Task: estimate the LDA (VWN) result for Ge₃Si (P3m1, no. 156).
Answer: computed electronic band gap 0.00 eV

Q: What does LDA give for In₂AlGa₃N₆ (P31m, no. 157) (under uniaxial strain of +3% in the [11̄00] direction)?
A: The computed electronic band gap is 1.16 eV.

Q: What does GGA-PBEsol give for Ni₂FeMn (Pmmm, no. 47) (under +1.12% shear between [001] and [010])?
A: The computed electronic band gap is 0.00 eV.

Task: estimate the GGA-PBE result for Al₆N₅P (Cm, no. 8) (in the unit cell of Ga₆N₅P).
Answer: computed electronic band gap 0.37 eV